DFT results

Crystal, Case, Method, Remark, "Infrared intensity (per cell, field normal to the surface) [km/mol]"
(101)-oriented alpha-cristobalite SiO2 with 4.9 Q3 Si-OH surface sites per nm², "band of the O-H stretch of OH bonded to Si (one mode per cell) at the reacting site after the step O-H* + Hf(OiPr)4 → O-Hf(OiPr)3* + iPrOH, lateral cell size 1.6 nm²", GGA-PBEsol, not checked against measurements; another conformer than in r2SCAN+rVV10; the product may have lower forms, 0.7